Calculated properties

## N vacancy with added H near the SiO2/GaN(1-100) interface, 0.5 Å into the GaN from interface 1
HISS results
remark: one site in one model; shallow levels aren't counted; the passivant doesn't stay bonded at the defect; includes a wider rearrangement of the stack; its depth differs with its charge
thermodynamically stable charge state for EF at the GaN valence band maximum: 4 e
stable charge state at the CBM of GaN: -2 e

## hydroxylated w-ZnO(0001) with a bridging OH coverage of 5.6 nm⁻², N atom (in C4H12GaN2; bonded to 2 C and Ga) of the adsorbed product of the step O-H* + Ga(NMe2)3 → O-Ga(NMe2)2* + HNMe2, coverage 0.92 per nm²
r2SCAN ΔSCF on r2SCAN+rVV10 geometries results
remark: not checked against measurements; the slab has an unscreened polarization field; the product may have lower forms
core-level N 1s binding-energy shift (relative to N bonded to 2 C and Ga in gaseous Ga(NMe2)3): -2.82 eV
initial-state part of the N 1s shift (relative to N bonded to 2 C and Ga in gaseous Ga(NMe2)3): -1.99 eV
final-state (screening) part of the N 1s shift (relative to N bonded to 2 C and Ga in gaseous Ga(NMe2)3): -0.83 eV

## lone Al adatom at a step of Ni(100) whose edge runs along a close-packed row
r2SCAN+rVV10 results
step attachment energy at the ascending step edge, relative to the terrace (negative if bound to the step): -0.448 eV

## amorphous In-Ga-Zn oxide (In:Ga:Zn = 2:3:1), O atom (bonded to 1 In and 3 Ga; 3.41 Å from the defect) at an O vacancy (charge +2; the missing O was bonded to 1 In and 2 Ga; nearest metals Ga at 1.9 Å, Ga at 2.3 Å, In at 2.5 Å, In at 3.0 Å and Ga at 3.2 Å)
r²SCAN results
remark: not checked against measurements; a learned potential made the glass; without the cell's charged background, about 0.2 eV higher per unit of positive charge; with the core hole its sign may differ
initial-state O 1s core-level shift (CLS) from the mean O binding energy in the defect-free film: 0.95 eV
initial-state O 1s core-level binding energy shift relative to the same atom in the defect-free structure: 0.40 eV

## IrAl (space group Pm-3m), Mo on Ir's site
r²SCAN results
remark: not checked against measurements; the ideal crystal is unstable in this method; may not be converged with the cell's size
Mo impurity formation energy, referenced to bulk Mo and bulk Ir: 1.22 eV

## rutile TiO2 supercell (16 formula units) with 1 Pb substituting for Ti and 2 F for O, lowest arrangement found, stress-free, space group C2
r2SCAN+rVV10 results
remark: not checked against measurements; the rutile cell can't hold a distortion that may lower it
effective coordination number (ECoN) of Pb: 6
greatest distance of any Pb atom from its ideal site: 0.07 Å
greatest distance of any O atom from its ideal site: 0.39 Å
greatest distance of any F atom from its ideal site: 0.13 Å

## rhombohedral Bi2Se3 (space group R-3m), Sc on Bi's site
HSE06 results
remark: this method missed its lab check
single stable charge state of the dopant: 0.00 e

## buckled-dimer Si0.5Ge0.5(100)p(2×2) surface without adsorbates, F atom (bonded to Si of the surface; F-surface Si 1.60 Å; one of 2 alike) of reacted ClF3 (split into Cl (on Ge) and 3 × F (on Si)), coverage 0.82 per nm²
PBEsol ΔSCF on r2SCAN+rVV10 geometries results
remark: one random arrangement of the alloy; other products may be lower
F 1s core-level binding energy (CLBE, from the surface's pre-adsorption vacuum level, aligned to one measured peak): 690.26 eV

## solid Cu(C7H11N2)(C6H12) (C7H11N2 has SMILES CC([NH-])=CC1=NCCC1, C6H12 has SMILES C=CC(C)(C)C), molecular crystal, space group P212121, 4 formula units per primitive cell
r2SCAN+rVV10//rev-vdW-DF2 results
remark: the same calculation in rev-vdW-DF2 missed its lab check on differences between like compounds; melting and decomposition are ignored
common logarithm of the equilibrium vapor pressure in Pa at 25 °C: -3.0
common logarithm of the equilibrium vapor pressure in Pa at 75 °C: -0.2
common logarithm of the equilibrium vapor pressure in Pa at 125 °C: 2.0
common logarithm of the equilibrium vapor pressure in Pa at 175 °C: 3.6
T_sub at a vapor pressure of 1 Torr: 403 K

## Mn/Re(0001) (single adatom)
RPBE results
remark: the same calculation in r2SCAN+rVV10 missed its lab check on barriers
lowest hopping diffusion barrier: 0.092 eV

## adsorbed SiH3N(CH3)2 on iPr-dad-precovered (0.6 nm⁻²) Co/Si-terminated CoSi(100), 1.56 nm² cell, iPr-dad: 1,4-diisopropyl-1,4-diazabutadiene
RPBE//rev-vdW-DF2 results
remark: the same calculation in rev-vdW-DF2 missed its lab check on clean surfaces; it may split as it lands
chemisorption or physisorption energy (negative if bound): -0.45 eV

## rhombohedral perovskite LaAlO3, vacancy-hafnium pair (Vac_O–Hf_Al), in its lowest form at each charge
HSE06 results
remark: rough, as the host's stress is far from linear; the supercell may bias an open shell's anisotropy; not checked against measurements
P_min (q = 0), lowest principal value of the elastic dipole tensor Pij (P > 0 for expansion): 12.9 eV
median of the three elastic dipole tensor eigenvalues for the defect with charge 0 (positive when the crystal tends to expand): 14.2 eV
highest principal component of the elastic dipole tensor, P_max (charge state 0, positive for expansion of the host): 20.3 eV

## the reaction SiH3SiHSiH3* → SiH3SiH* + SiH3* on Si-terminated HfSi(210) (axes b < c < a)
harmonic transition-state theory on r2SCAN+rVV10//rev-vdW-DF2 results
remark: the same calculation in rev-vdW-DF2 missed its lab check on barriers
log10 of the rate constant of the forward reaction in s⁻¹ at 200 °C: 7.0
log10 of the rate constant of the forward reaction in s⁻¹ at 300 °C: 8.0
log10 of the rate constant of the forward reaction in s⁻¹ at 400 °C: 8.7

## bulk CdTe (F-43m) in which 1.56% of the tellurium sites are occupied by chlorine (impurity density 2.3×10²⁰ cm⁻³), periodic array of neutral dopants, at the undoped r2SCAN+rVV10 lattice, no spin-orbit coupling
LAK on r2SCAN geometries results
remark: the same calculation in HSE06 missed its lab check
rigid-band blue shift of the absorption edge of the undoped host at the same electron density: 0.819 eV
optical effective mass for the same electron doping modeled by a rigid Fermi-level shift in the undoped host: 0.276 m₀
unscreened free-carrier plasma energy from rigid filling of the undoped host's conduction bands to the same electron concentration: 1.06 eV

## gaseous InMe2(hfac), name: (hexafluoroacetylacetonato)dimethylindium
binary-encounter-Bethe (BEB) theory on G0W0 levels//ωB97X-D3(BJ) results
remark: not checked against measurements
total EI cross section (70 eV): 27.4 Å²
total EI cross section (100 eV): 28.3 Å²
total EI cross section (200 eV): 24.7 Å²
total EI cross section (500 eV): 15.7 Å²
total EI cross section (1000 eV): 9.87 Å²

## HI adsorbed on Rh(111) already carrying 6.0 Cl adatoms per square nanometre, 1.01 nm² cell
rev-vdW-DF2 results
remark: this method missed its lab check on clean surfaces
chemisorption or physisorption energy (negative if bound): -0.79 eV